Simulation summary

ωB97X-D3(BJ) gives the product complex that precedes separation into Al(CH3)2(NH2) and Si(CH3)(OSiH3)3 in the vapor-phase Al(CH3)3 + Si(NH2)(OSiH3)3 reaction (singlet; second reactant: a molecular model of an amino group on oxide; surface modeled: silicon oxynitride) an Al-C internuclear distance for the bond broken in going from reactants to products of 3.49 angstrom, a Mayer bond order (MBO) of the Al–C bond cleaved during the reaction of 0.03, a Si-N internuclear distance for the bond broken in going from reactants to products of 4.13 angstrom, a Mayer bond order (MBO) of the Si–N bond cleaved during the reaction of 0.00, an Al–N separation for the bond created by the reaction of 1.91 angstrom and a Mayer bond index of the Al-N bond that the reaction creates of 0.73.
ωB97X-D3(BJ) gives the transition state of the gas-phase ligand exchange Mo(CH2CHCH2)Cp(CO)2 + AlCl3 → Mo(CH2CHCH2)Cl(CO)2 + AlCpCl2 (step 1 of the 2-step path with 2S+1 = 1) an Al–C separation for the bond created by the reaction of 1.99 angstrom and a Mayer bond index of the Al-C bond that the reaction creates of 0.81.
ωB97X-D3(BJ) gives the transition state of the gas-phase ligand exchange ScCp3 + Al(CH3)3 → Sc(CH3)Cp2 + Al(CH3)2Cp (step 1 of the 2-step path with 2S+1 = 1) an Al–C separation for the bond created by the reaction of 2.66 angstrom and a Mayer bond index of the Al-C bond that the reaction creates of 0.23.
PBE0-D3(BJ) predicts that gaseous Al(iPr)3 has an interatomic distance between the central aluminum atom and the carbon atom of the ligand of 1.978 angstrom, an IAO charge on the central Al of 1.09 e and a QTAIM atomic charge q(Al) at the central atom of 2.26 e.
ωB97X-D3(BJ) predicts that the activated complex through which Al(C2H5)3 and SiH2Cl2 exchange ligands in the gas phase to form Al(C2H5)2Cl and SiH2ClCH2CH3 (on the singlet potential energy surface) has an Al···C separation in the bond undergoing cleavage of 2.16 angstrom, a Mayer bond order of the breaking Al–C bond of 0.47, a Si···Cl separation in the bond undergoing cleavage of 2.33 angstrom, a Mayer bond order of the breaking Si–Cl bond of 0.64, a length of the forming Al–Cl bond of 2.25 angstrom and an Al–Cl Mayer bond order (forming bond) of 0.68.
PBE0-D3(BJ) gives gaseous AlMe3 an interatomic distance between the central aluminum atom and the carbon atom of the ligand of 1.957 angstrom, an IAO charge on the central Al of 1.19 e and a QTAIM atomic charge q(Al) at the central atom of 2.30 e.
ωB97X-D3(BJ) predicts that the reactant complex of the gas-phase ligand exchange Al(CH3)2Cl + AlCl3 → Al(CH3)Cl2 + Al(CH3)Cl2 (singlet state) has an Al-C internuclear distance for the bond broken in going from reactants to products of 1.93 angstrom, a Mayer bond order (MBO) of the Al–C bond cleaved during the reaction of 1.15, an Al-Cl internuclear distance for the bond broken in going from reactants to products of 2.23 angstrom, a Mayer bond order (MBO) of the Al–Cl bond cleaved during the reaction of 0.76, an Al–Cl separation for the bond created by the reaction of 2.33 angstrom and a Mayer bond index of the Al-Cl bond that the reaction creates of 0.56.
ωB97X-D3(BJ) gives the pre-reaction complex of the gas-phase insertion Al(CH3)2Cl + SiCl2 → Al(SiCl2CH3)(CH3)Cl (singlet state) an Al-C internuclear distance for the bond broken in going from reactants to products of 1.94 angstrom, a Mayer bond order (MBO) of the Al–C bond cleaved during the reaction of 1.12, an Al–Si separation for the bond created by the reaction of 3.29 angstrom, a Mayer bond index of the Al-Si bond that the reaction creates of 0.02, a Si–C separation for the bond created by the reaction of 4.31 angstrom and a Mayer bond index of the Si-C bond that the reaction creates of 0.00.
PBE0-D3(BJ) gives gaseous AlMe3(SMe2) an interatomic distance between the central aluminum atom and the carbon atom of the ligand of 1.974 angstrom, an interatomic distance between the central aluminum atom and the sulfur atom of the ligand of 2.493 angstrom, an IAO charge on the central Al of 0.97 e and a QTAIM atomic charge q(Al) at the central atom of 2.32 e.
ωB97X-D3(BJ) predicts that the transition state of the gas-phase reaction Al(CH3CH(CH3)O)(CH3)2 + SiF(OH)(OSiH3)2 → Al(OSiF(OSiH3)2)(CH3CH(CH3)O)(CH3) + CH4 (singlet path; second reactant: a molecular model of a silanol beside a fluoride; surface modeled: silica) has an Al···C separation in the bond undergoing cleavage of 2.09 angstrom, a Mayer bond order of the breaking Al–C bond of 0.76, a H···O separation in the bond undergoing cleavage of 1.16 angstrom, a Mayer bond order of the breaking H–O bond of 0.46, a length of the forming Al–O bond of 1.88 angstrom and an Al–O Mayer bond order (forming bond) of 0.62.
ωB97X-D3(BJ) predicts that the product complex of the gas-phase ligand exchange Sc(MeCp)3 + AlH3 → ScH(MeCp)2 + AlH2(MeCp) (singlet state) has an Al–C separation for the bond created by the reaction of 2.06 angstrom and a Mayer bond index of the Al-C bond that the reaction creates of 1.45.
ωB97X-D3(BJ) predicts that the gas-phase ligand exchange Al(CH3)2Cl + AlH(CH3)2 → AlH(CH3)Cl + Al(CH3)3 has a length of the reacting Al–C bond in the first reactant of 1.94 angstrom, a Mayer bond order of the first reactant's reacting aluminum–carbon bond of 1.10, an atomic charge of Al in the first reactant from Hirshfeld population analysis of 0.58 e, an Al–H interatomic distance for the bond undergoing reaction in the second reactant of 1.59 angstrom, a Mayer bond order in reactant 2 of the Al–H bond involved in the reaction of 0.94 and a q(Al) (Hirshfeld, second reactant) of 0.55 e.
ωB97X-D3(BJ) predicts that the saddle point of the gas-phase Al(CH3)3 + HOSiH2OSiH2OH → Al(OSiH2OSiH2OH)(CH3)2 + CH4 reaction (singlet path; path: proton relay through the neighboring OH; second reactant: a molecular model of a pair of neighbouring silanols; surface modeled: silica) has an Al···C separation in the bond undergoing cleavage of 1.97 angstrom, a Mayer bond order of the breaking Al–C bond of 1.04, a H-O distance (shorter breaking bond) of 0.96 Å, a H-O Mayer bond order (shorter breaking bond) of 0.90, a H-O distance (longer breaking bond) of 1.15 Å and a H-O Mayer bond order (longer breaking bond) of 0.47.
ωB97X-D3(BJ) predicts that the reactant complex of the gas-phase ligand exchange Ni(EtCp)2 + AlH3 → NiH(EtCp) + AlH2(EtCp) (triplet) has an Al–C separation for the bond created by the reaction of 2.33 angstrom and a Mayer bond index of the Al-C bond that the reaction creates of 0.38.
ωB97X-D3(BJ) gives the transition state of the gas-phase ligand exchange CoCp(CO)2 + AlH3 → CoH(CO)2 + AlH2Cp (step 2 of the 2-step path with 2S+1 = 1) an Al–C separation for the bond created by the reaction of 2.08 angstrom and a Mayer bond index of the Al-C bond that the reaction creates of 0.86.
ωB97X-D3(BJ) gives the activated complex through which Al(CH3)2Cl and Si2H6 exchange ligands in the gas phase to form AlH(CH3)Cl and CH3SiH2SiH3 (on the singlet potential energy surface) an Al···C separation in the bond undergoing cleavage of 2.06 angstrom, a Mayer bond order of the breaking Al–C bond of 0.66, a Si···H separation in the bond undergoing cleavage of 1.71 angstrom, a Mayer bond order of the breaking Si–H bond of 0.41, a length of the forming Al–H bond of 1.65 angstrom and an Al–H Mayer bond order (forming bond) of 0.48.
PBE0-D3(BJ) predicts that gaseous Al(acac)(CH3)2 (acac: acetylacetonate) has a distance from the Al center to the coordinated C atom of 1.955 angstrom, a distance from the Al center to the coordinated O atom of 1.846 angstrom, an intrinsic atomic orbital (IAO) charge on the central Al of 1.25 e and a partial atomic charge of the central Al by Bader partitioning of 2.42 e.
ωB97X-D3(BJ) gives the reactant complex of the gas-phase ligand exchange Rh(C2H4)2Cp + AlH3 → RhH(C2H4)2 + AlH2Cp (singlet state) an Al–C separation for the bond created by the reaction of 2.93 angstrom and a Mayer bond index of the Al-C bond that the reaction creates of 0.07.
PBE0-D3(BJ) gives gaseous AlMe2(NHiPr) an interatomic distance between the central aluminum atom and the carbon atom of the ligand of 1.956 angstrom, an interatomic distance between the central aluminum atom and the nitrogen atom of the ligand of 1.775 angstrom, an IAO charge on the central Al of 1.15 e and a QTAIM atomic charge q(Al) at the central atom of 2.33 e.
PBE0-D3(BJ) predicts that gaseous AlMe2Cl(thf) (thf: tetrahydrofuran) has an interatomic distance between the central aluminum atom and the carbon atom of the ligand of 1.958 angstrom, an interatomic distance between the central aluminum atom and the chlorine atom of the ligand of 2.175 angstrom, an interatomic distance between the central aluminum atom and the oxygen atom of the ligand of 1.950 angstrom, an IAO charge on the central Al of 1.07 e and a QTAIM atomic charge q(Al) at the central atom of 2.38 e.
ωB97X-D3(BJ) predicts that the product complex of the gas-phase reaction Al(CH3)3 + Si(OH)3(Si(OH)3) → Al(Si(OH)3)(CH3)2 + Si(OH)3(CH3) (singlet; second reactant: a molecular model of an oxygen vacancy, which is an Si-Si bond; surface modeled: silica) has an Al-C internuclear distance for the bond broken in going from reactants to products of 4.73 angstrom, a Mayer bond order (MBO) of the Al–C bond cleaved during the reaction of 0.00, an internuclear distance R(Si-Si) of the bond that undergoes scission of 3.69 angstrom, a MBO(Si–Si), bond broken by the reaction of 0.00, an Al–Si separation for the bond created by the reaction of 2.48 angstrom and a Mayer bond index of the Al-Si bond that the reaction creates of 0.80.
ωB97X-D3(BJ) gives the gas-phase ligand exchange Pt(CH3)3Cp + AlH3 → PtH(CH3)3 + AlH2Cp an Al–C internuclear separation for the new bond in the second-listed product of 2.23 angstrom, a Mayer bond order of the second product's new aluminum–carbon bond of 1.88 and a Hirshfeld atomic charge of Al in the second reaction product of 0.40 e.
ωB97X-D3(BJ) predicts that the reactant-side complex (gas-phase ligand exchange, Co(CH2CHCH2)(CO)3 + AlCl3 → CoCl(CO)3 + Al(CH2CHCH2)Cl2) (singlet state) has an Al–C separation for the bond created by the reaction of 2.93 angstrom and a Mayer bond index of the Al-C bond that the reaction creates of 0.07.
ωB97X-D3(BJ) predicts that the gas-phase AlH(CH3)2 + SiCl4 ligand-exchange product complex before dissociation into AlH(CH3)Cl and SiCl3CH3 (singlet state) has an Al-C internuclear distance for the bond broken in going from reactants to products of 3.71 angstrom, a Mayer bond order (MBO) of the Al–C bond cleaved during the reaction of 0.00, a Si-Cl internuclear distance for the bond broken in going from reactants to products of 3.79 angstrom, a Mayer bond order (MBO) of the Si–Cl bond cleaved during the reaction of 0.02, an Al–Cl separation for the bond created by the reaction of 2.13 angstrom and a Mayer bond index of the Al-Cl bond that the reaction creates of 1.06.